Computed values

Task: estimate the PET-MAD-S 1.6 (machine-learned potential) result for LiAgLu2Te4 (space group P2/m).
Answer: energy of mixing from LiLuTe2 and AgLuTe2 in the P-3m1 structure -1.839 meV/atom